DFT results

formula; case; theory; remark; shortest lattice parameter of the pseudocubic cell [Å]; second-longest pseudocubic lattice parameter [Å]; largest pseudocubic lattice parameter [Å]
non-polar orthorhombic (Pbcn) Hf0.5Zr0.5O2 with Lu on 12.5% of the cation sites and Ta on 12.5% of the cation sites; stress-free, one quasi-random Hf12Zr12Lu4Ta4O64 cell; r2SCAN+rVV10; not checked against measurements; 4.944; 5.214; 5.709
tetragonal (P42/nmc) ZrO2 with Ca on 3.12% of the cation sites and compensating vacancies on 1.56% of the O sites; clamped to the polar phase's (111) plane at +3% biaxial strain, in its own lowest orientation, one quasi-random Zr31CaO63 cell; LDA; "not checked against measurements; the tetragonal cell is distorted, and is tetragonal only on average"; 5.091; 5.106; 5.190
P42/nmc tetragonal ZrO2 containing 12.5% indium and 12.5% niobium on the metal sites; fully relaxed, single Zr24In4Nb4O64 SQS; HSE; "not checked against measurements; the tetragonal cell is distorted, and is tetragonal only on average"; 5.071; 5.085; 5.300
antipolar Pbca-ZrO2 with 3.12% of the host cations replaced by gadolinium and 3.12% by niobium; fully relaxed, single Zr30GdNbO64 SQS; GGA-PBEsol; not checked against measurements; 5.028; 5.078; 5.252
(Ga,Sc):ZrO2, tetragonal P42/nmc, 6.25% Ga plus 6.25% Sc cation-site substitution with compensating vacancies on 3.12% of O sites; fully relaxed, single Zr28Ga2Sc2O62 SQS; r²SCAN; not checked against measurements; 5.089; 5.103; 5.122
monoclinic (P21/c) HfO2 with Ce on 6.25% of the cation sites; clamped to the polar phase's (001) plane at -2% biaxial strain, in its own lowest orientation, one quasi-random Hf30Ce2O64 cell; r²SCAN; not checked against measurements; 4.957; 5.163; 5.396
P21/c monoclinic phase of ZrO2 with Ge dopants occupying 6.25% of cation sites; film constrained in plane to the (111) net of the polar phase, biaxially strained by 0%, own lowest-energy orientation, alloy modeled by one Zr30Ge2O64 SQS; LDA; "not checked against measurements; the monoclinic phase is strongly distorted"; 5.027; 5.127; 5.330
Gd-substituted Pbca Hf0.5Zr0.5O2 (antipolar orthorhombic), Gd/(all cations) = 6.25%, compensating O vacancy site fraction = 1.56%; film constrained in plane to the (111) net of the polar phase, biaxially strained by +2%, own lowest-energy orientation, alloy modeled by one Hf15Zr15Gd2O63 SQS; r2SCAN+rVV10; not checked against measurements; 5.082; 5.134; 5.294